Computed values

FePtPd2Ni4 (P4mm), neutral missing Pd atom, relative to the pure elements, supercell of 32 atoms | r2SCAN | defect formation enthalpy ΔHf: 1.34 eV
SnGe5Si2 (P3m1), neutral Ge vacancy (next to 4 Si), 32-atom cell, from the pure elements | PET-OMat-S (machine-learned potential) | defect formation enthalpy ΔHf: 2.52 eV
Rh2P (Fm-3m), neutral Rh-on-P antisite, 24-atom cell, Rh-rich | PBEsol | defect formation enthalpy ΔHf: 2.90 eV
SnGe7 (P3m1), neutral Sn-on-Ge antisite (site 3 of 7), 32-atom cell, Sn-rich | PET-MAD-S 1.6 (machine-learned potential) | defect formation enthalpy ΔHf: 0.22 eV
Li2Ca (Fd-3m), neutral missing Li atom, Li-rich environment, 24 atoms per supercell | PBEsol | defect formation enthalpy ΔHf: 0.68 eV
Na2SO4 (V), neutral O interstitial, relative to the pure elements, supercell of 28 atoms | MACE-MPA-0+D3(BJ) (machine-learned potential) | defect formation enthalpy ΔHf: 1.88 eV
Si2CGe (P-4m2), neutral missing C atom, -1% biaxial strain in the (001) plane of the ordered structure, 32-atom supercell, referenced to the pure elements | r2SCAN+rVV10 (remark: doubtful: it includes the strain energy of another functional's geometry) | defect formation enthalpy ΔHf: 1.01 eV
YGa2Al3N6 (Cm), neutral missing Al atom (site 3 of 3), relative to the pure elements, supercell of 36 atoms | PBE | defect formation enthalpy ΔHf: 8.41 eV
LaSi2TaO8 (I-4m2), neutral missing La atom, relative to the pure elements, supercell of 48 atoms | SevenNet-0 (machine-learned potential) | defect formation enthalpy ΔHf: 12.53 eV
Li3OCl (Pm-3m), neutral O vacancy, 40-atom cell, from the pure elements | LDA | defect formation enthalpy ΔHf: 7.45 eV
In2AlGaS6 (R3), neutral Al-on-In antisite (site 2 of 2), 30-atom cell, from the pure elements | PET-OMat-S (machine-learned potential) | defect formation enthalpy ΔHf: -1.19 eV
SnSiC2 (P-4m2), neutral missing Si atom, relative to the pure elements, supercell of 32 atoms | MACE-MPA-0 (machine-learned potential) | defect formation enthalpy ΔHf: 4.73 eV
Ga3AlO6 (Cm), neutral missing O atom (site 6 of 6), relative to the pure elements, supercell of 30 atoms | PBEsol | defect formation enthalpy ΔHf: 5.56 eV
SnPbGe2Se4 (Pm), neutral missing Ge atom (site 1 of 2), relative to the pure elements, supercell of 32 atoms | PET-MAD-S 1.6 (machine-learned potential) (remark: doubtful: it includes the strain energy of another functional's geometry) | defect formation enthalpy ΔHf: 1.16 eV
CuSe2 (Pa-3), neutral Se antisite on the Cu site, Se-rich environment, 24 atoms per supercell | PET-MAD-S 1.6 (machine-learned potential) | defect formation enthalpy ΔHf: 1.34 eV
RuIrO4 (Cmmm), neutral missing Ir atom, biaxially strained by -1.5% in the (100) plane (tetragonal {110}), cell of 24 atoms, relative to the elemental phases | SCAN (remark: doubtful: it includes the strain energy of another functional's geometry) | defect formation enthalpy ΔHf: 3.34 eV